Simulation summary

When BaGeO (space group R3̄m) is calculated with PBEsol, the ΔE_f is -1.50 eV per atom.

We ran AM05 on ZnLaSn (space group I4/mmm) (remark: doubtful: it includes the strain energy of another functional's geometry) and found that its ΔE_f is -0.52 eV per atom.

When La₂Co₂Al (space group Immm) is calculated with AM05 (remark: doubtful: it includes the strain energy of another functional's geometry), the ΔE_f is -0.21 eV per atom.

We ran PBEsol on InB₃P₂Sb₂ (space group C2) and found that its ΔE_f is 0.20 eV per atom.

When HfPd₂Te₆ (space group R3̄) is calculated with BEEF-vdW, the ΔE_f is -0.35 eV per atom.

When RbAuH₂ (space group R3̄m) is calculated with HSE06, the ΔE_f is -0.26 eV per atom.

We ran vdW-DF-cx on Sc₃In₄Si₂ (space group P6̄2m) and found that its ΔE_f is -0.29 eV per atom.

We ran SevenNet-0 (machine-learned potential) on In₃BAl₂Sb₆ (space group Pmm2) and found that its ΔE_f is 0.03 eV per atom.

When SnBi₄O₇ (space group P3̄m1) is calculated with r²SCAN+rVV10, the ΔE_f is -1.01 eV per atom.

When SrCuGe₂Si (space group I4mm) is calculated with SevenNet-0 (machine-learned potential), the ΔE_f is -0.33 eV per atom.

When ZrSn₇O₁₆ (space group P1) is calculated with MACE-MPA-0 (machine-learned potential), the ΔE_f is -1.91 eV per atom.

We ran HSE06 on CdZn₃SiO₆ (space group R3m) and found that its ΔE_f is -1.42 eV per atom.